amorphous In-Ga-Zn-O (In:Ga:Zn = 1:4:1), O atom (neighbours Ga at 1.85 Å (which has 4 O), Ga at 1.92 Å (4 O), Ga at 2.06 Å (4 O); 2.32 Å from the defect) at an O vacancy holding one H (charge +1; as H on metal; the missing O was bonded to 3 Ga and 1 Zn; nearest metals Ga at 1.8 Å, Ga at 2.0 Å, Ga at 2.4 Å, Zn at 2.6 Å and Ga at 3.6 Å) by r²SCAN (remark: such values missed their lab check; a learned potential made the glass) -> quadrupole coupling C_Q of ¹⁷O 6.13 MHz, field-gradient asymmetry η 0.62
amorphous In-Ga-Zn oxide (In:Ga:Zn = 3:1:1), O atom (bonded to 4 In at 2.10 to 2.46 Å), defect-free, quenched sample 6 by r2SCAN with semicore states (remark: such values missed their lab check; a learned potential made the glass) -> quadrupole coupling C_Q of ¹⁷O 2.65 MHz
amorphous In-Ga-Zn-O (In:Ga:Zn = 1:1:4), O atom (of a hydroxyl; neighbours Zn at 2.01 Å (which has 4 O), Zn at 2.06 Å (3 O), Zn at 2.08 Å (5 O); H at 1.025 Å; 1.03 Å from the defect) at interstitial H (charge -1; as a hydroxyl; nearest metals Zn at 2.3 Å, Zn at 2.5 Å, Zn at 2.5 Å, Zn at 2.6 Å and Zn at 2.9 Å) by HSE06 on r2SCAN geometries (remark: such values missed their lab check; a learned potential made the glass; metals trap two of the electrons, and in HSE06 such forms are almost never as stable as charge +1; includes a lasting rearrangement of the glass) -> quadrupole coupling C_Q of ¹⁷O -2.72 MHz, field-gradient asymmetry η 0.41
amorphous In-Ga-Zn-O (In:Ga:Zn = 5:1:3), O atom (bonded to 1 In, 1 Ga and 2 Zn; 2.51 Å from the defect) at an O vacancy holding one H (charge -1; as H on metal; the missing O was bonded to 1 In, 1 Ga and 1 Zn; nearest metals Zn at 1.5 Å, In at 2.1 Å, Ga at 2.5 Å, Zn at 3.3 Å and Zn at 3.4 Å) by HSE06 on r2SCAN geometries (remark: such values missed their lab check; a learned potential made the glass; it may ionize in a larger cell; metals trap two of the electrons, and in HSE06 such forms are almost never as stable as charge +1; the sign means little, as η is near 1) -> quadrupole coupling C_Q of ¹⁷O -1.69 MHz
amorphous ternary oxide containing indium and zinc in a mole ratio of 1 to 5, O atom (bonded to 1 In and 3 Zn; 3.87 Å from the defect) at interstitial H (charge +1; as a hydroxyl; nearest metals In at 2.5 Å, Zn at 2.5 Å, Zn at 2.6 Å, Zn at 2.8 Å and Zn at 2.8 Å) by LAK on r2SCAN geometries (remark: such values missed their lab check; a learned potential made the glass; includes a lasting rearrangement of the glass) -> quadrupole coupling C_Q of ¹⁷O 3.15 MHz
amorphous ternary oxide containing indium and zinc in a mole ratio of 1 to 2, O atom (bonded to 2 In and 2 Zn; 2.88 Å from the defect) at an O vacancy with one H 4.2 Å away (charge -1; as H on metal; the missing O was bonded to 2 In and 2 Zn; the metals nearest to the vacant site are In at 1.6 Å, Zn at 2.0 Å, Zn at 2.5 Å, In at 3.1 Å and Zn at 3.3 Å) by HSE06 on r2SCAN geometries (remark: such values missed their lab check; a learned potential made the glass; it may ionize in a larger cell; metals trap two of the electrons, and in HSE06 such forms are almost never as stable as charge +1) -> quadrupole coupling C_Q of ¹⁷O 2.99 MHz
amorphous ternary oxide containing indium and gallium in a mole ratio of 2 to 1, O atom (bonded to 3 In and 1 Ga; 3.96 Å from the defect) at interstitial H (charge -1; as a hydroxyl; nearest metals Ga at 2.4 Å, In at 2.5 Å, In at 2.7 Å, In at 2.9 Å and In at 3.0 Å) by LAK on r2SCAN geometries (remark: such values missed their lab check; a learned potential made the glass; the structure isn't a minimum in HSE06; it may ionize in a larger cell; metals trap two of the electrons, and in HSE06 such forms are almost never as stable as charge +1) -> quadrupole coupling C_Q of ¹⁷O 3.50 MHz
amorphous In-Ga-Zn-O (In:Ga:Zn = 4:1:1), O atom (bonded to 2 In and 1 Ga; 1.74 Å from the defect) at interstitial H (charge +1; as a hydroxyl; nearest metals Ga at 2.7 Å, Ga at 2.7 Å, In at 2.8 Å, In at 2.8 Å and In at 3.0 Å) by HSE06 on r2SCAN geometries (remark: such values missed their lab check; a learned potential made the glass) -> quadrupole coupling C_Q of ¹⁷O 3.99 MHz